Fe2B (Fddd) was studied in r2SCAN, where its bulk resistivity times mean free path along the axis where the product is largest equals 18.0 ×10⁻¹⁶ Ω m² and its degree of transport spin polarisation equals 38 %.